DFT results

Compound	System	Functional	Remark	Result
Cu substituting for Si at the coincidence interface of B20 CoSi(001) with Ta-terminated WC-type TaN(0001)	substituting on the most open Si site, one solute atom per 1.54 nm², matched at 8:21 surface cells, rotated by 0°, TaN strained by -0.5% and -1.5%	r2SCAN	not checked against measurements; an idealized interface, with no sites tried inside the TaN; r2SCAN probably overstates its magnetism; the host has moments that may be an artifact; the interface was relaxed in a higher electronic state	bulk-to-segregation-site energy difference for the solute, substitutional in bulk CoSi as reference (negative = exothermic segregation) -0.80 eV
Al substituting for Co at the coincidence interface of B20 CoSi(001) with Ti-terminated TiN(111)	one solute atom per 1.15 nm², matched at 6:15 surface cells, rotated by 0°, TiN strained by 1.5% and -2.4%	PBEsol	not checked against measurements; an idealized interface, with no sites tried inside the TiN; the interface was relaxed in a higher electronic state	solute segregation energy to the energetically preferred site from a substitutional site in bulk CoSi (negative if bound) -1.35 eV
Al_Co at the coincidence interface of B20 CoSi(001) with O-terminated α-quartz SiO₂(0001)	substituting for Co 0.5 Å from the interface plane, towards the SiO2, one solute atom per 1.54 nm², matched at 8:7 surface cells, rotated by 0°, SiO2 strained by 2.9% and 1.8%	r2SCAN	not checked against measurements; an idealized interface, with no sites tried inside the SiO2; the partner has distorted; r2SCAN probably overstates its magnetism; the host has moments that may be an artifact; the interface was relaxed in a higher electronic state; the boundary rebuilt around the solute; the solute relaxes over 1 Å off that site	bulk-to-segregation-site energy difference for the solute, substitutional in bulk CoSi as reference (negative = exothermic segregation) -2.10 eV
Si_Co at the CSL interface between B20-type CoSi(001) and bcc Ta(110)	1 antisite per 1.15 nm², 6:15 surface-cell coincidence, twist 1°, Ta strain 2.7% and -3.2%	PBEsol	not checked against measurements; an idealized interface, with no sites tried inside the Ta; the interface was relaxed in a higher electronic state	solute segregation energy to the energetically preferred site from a substitutional site in bulk CoSi (negative if bound) -1.96 eV